Simulation summary

Calculations on Ca2GeSi (P2_1/m) with r²SCAN yield an ε_2^inter(0.5 eV) of 5.4, an ε_2^inter(0.75 eV) of 7.4, an ε_2^inter(1 eV) of 9.9, an ε_2^inter(1.25 eV) of 5.7, an ε_2^inter(1.5 eV) of 4.3 and an ε_2^inter(2 eV) of 6.8.
With r²SCAN, we obtain for Sr2Ag3Ga5 (P-4m2) an ε_2^inter(0.5 eV) of 59, an ε_2^inter(0.75 eV) of 34, an ε_2^inter(1 eV) of 36, an ε_2^inter(1.25 eV) of 22, an ε_2^inter(1.5 eV) of 27 and an ε_2^inter(2 eV) of 16.
Calculations on RbZn13 (Fm-3c) with r²SCAN yield an ε_2^inter(3 eV) of 17 and an ε_2^inter(5 eV) of 3.3.
With r²SCAN, we obtain for Sc4CoNi2Rh (R-3m) an ε_2^inter(0.5 eV) of 46, an ε_2^inter(0.75 eV) of 25, an ε_2^inter(1 eV) of 25, an ε_2^inter(1.25 eV) of 26, an ε_2^inter(1.5 eV) of 18 and an ε_2^inter(2 eV) of 10.
Calculations on Hf2PdSi2 (Immm) with r²SCAN yield an ε_2^inter(3 eV) of 12 and an ε_2^inter(5 eV) of 9.8.
With r²SCAN, we obtain for HfZr3 (Pmm2) an ε_2^inter(3 eV) of 18 and an ε_2^inter(5 eV) of 8.4.
Calculations on Ti5Ge2As2 (Cmce) with r²SCAN yield an ε_2^inter(3 eV) of 14 and an ε_2^inter(5 eV) of 11.
Calculations on RhAuAl2 (P4/mmm) with r²SCAN yield an ε_2^inter(0.5 eV) of 36, an ε_2^inter(0.75 eV) of 41, an ε_2^inter(1 eV) of 34, an ε_2^inter(1.25 eV) of 20, an ε_2^inter(1.5 eV) of 9.6 and an ε_2^inter(2 eV) of 9.1.
With r²SCAN, we obtain for ditungsten trinitride (Cm) an ε_2^inter(0.5 eV) of 3.7, an ε_2^inter(0.75 eV) of 3.9, an ε_2^inter(1 eV) of 3.9, an ε_2^inter(1.25 eV) of 4.4, an ε_2^inter(1.5 eV) of 7.9 and an ε_2^inter(2 eV) of 9.7.
Calculations on Rh5IrAl6 (Cmmm) with r²SCAN yield an ε_2^inter(0.5 eV) of 17, an ε_2^inter(0.75 eV) of 23, an ε_2^inter(1 eV) of 22, an ε_2^inter(1.25 eV) of 21, an ε_2^inter(1.5 eV) of 18 and an ε_2^inter(2 eV) of 14.
With r²SCAN, we obtain for Ag3In2SbSe6 (P-3m1) an ε_2^inter(0.5 eV) of 3.8, an ε_2^inter(0.75 eV) of 1.8, an ε_2^inter(1 eV) of 2.0, an ε_2^inter(1.25 eV) of 5.8, an ε_2^inter(1.5 eV) of 12 and an ε_2^inter(2 eV) of 11.
Calculations on Sc3GaB4 (Pmmm) with r²SCAN yield an ε_2^inter(0.5 eV) of 43, an ε_2^inter(0.75 eV) of 25, an ε_2^inter(1 eV) of 21, an ε_2^inter(1.25 eV) of 20, an ε_2^inter(1.5 eV) of 15 and an ε_2^inter(2 eV) of 11.